Computed values

## amorphous SiO2 surface model (OH coverage = 4.1 nm⁻²), band of the Si-O stretch of OH bonded to Si (mixed with the motion of the slab's own bonds; one mode per cell) at the reacting site after the step O-H* + SiPh(OMe)3 → O-SiPh(OMe)2* + MeOH, 1.5 nm² per periodic cell
r2SCAN+rVV10 results
remark: one small patch, and a learned potential made the glass; the product may have lower forms
average bond length for the stretching mode: 1.607 angstrom
Cartesian force constant of the bonded pair projected onto the bond axis: 29.8 eV/Å²
relative weight of the specified vibration in the band: 69 %